At the r2SCAN-D4//ωB97X-D3(BJ) level, the gas-phase ion-pair formation e⁻ + GaMe2(SiCl3) → GaMe2⁺ + SiCl3⁻ + e⁻ (remark: not checked against measurements) shows a thermochemical threshold Eth(0 K) of 6.22 eV.

According to scalar-relativistic ωB97M-V, an isolated pair of neutral K and I atoms (lowest electronic state found, relative to the separate atoms) (remark: not checked against measurements) has an E_int at R = 0.6 Å of 1026.5 eV, an E_int at R = 0.7 Å of 617.8 eV, an E_int at R = 0.8 Å of 397.9 eV, an E_int at R = 0.9 Å of 267.6 eV, an E_int at R = 1 Å of 185.3 eV and an E_int at R = 1.1 Å of 129.6 eV.

According to DFT-r2SCAN, an H atom (neighbours Ga at 1.58 Å (which has 3 O); nearest O at 2.61 and 2.85 Å) at an O vacancy holding one H (charge +1; as H on metal; the missing O was bonded to 2 Ga and 1 Zn; nearest metals Ga at 1.8 Å, Ga at 2.1 Å, Zn at 2.7 Å, In at 3.6 Å and In at 3.9 Å) in amorphous InGaZnO4 of low density (5.24 g/cm³) (remark: such values missed their lab check, which had only other elements; a learned potential made the glass) has a ²H QCC (C_Q) of 0.082 MHz and an asymmetry ηQ of the quadrupole coupling tensor of 0.05.

According to HISS + transition-state theory with r2SCAN prefactors, V_O in a-In2O3 (model 6 (180 atoms/cell)) (remark: a learned potential made the glass; not checked against measurements; corrected for the glass's own relaxation) has a log10 diffusion coefficient (cm²/s) of the defect with charge +2 at T = 100 °C of -17.4, a log10 diffusion coefficient (cm²/s) of the defect with charge +2 at T = 200 °C of -14.0, a log10 diffusion coefficient (cm²/s) of the defect with charge +2 at T = 300 °C of -11.8 and a log10 diffusion coefficient (cm²/s) of the defect with charge +2 at T = 400 °C of -10.2.